Within r2SCAN+rVV10, a loss peak (mostly the O-H stretch of hydrogen-bonded OH bonded to Ru and Si) in the infrared difference spectrum (after less before, reacting groups only, field normal to the surface, 20 cm-1 line width) of the step O-H* + O-Ru(C5H5)* → (O)2Ru* + CpH (earlier: RuCp2 binds at O-H and loses Cp as CpH) on amorphous SiO2 with 4.1 OH per nm² (1.5 nm² cell) (remark: such values missed their lab check in r2SCAN+rVV10; one small patch, and a learned potential made the glass; the product may have lower forms) is found to have a harmonic wavenumber of 3362 cm-1.